Simulation summary

a single Cu adatom on Si(111), with one CH3 on each top Si atom (unreacted with the surface) was studied in GGA-PBEsol (remark: the same calculation in r2SCAN+rVV10 missed its lab check; an atom lies within the surface), where its E$_{b}$ = E$_{slab}$ + E$_{atom}$ − E$_{slab}$+atom equals 2.62 eV.
a single copper adatom on bare TiN(111) ending in Ti (unreacted with the surface) was studied in RPBE (remark: the same calculation in r2SCAN+rVV10 missed its lab check; the slab's magnetism may be an artefact), where its E$_{b}$ = E$_{slab}$ + E$_{atom}$ − E$_{slab}$+atom equals 3.10 eV.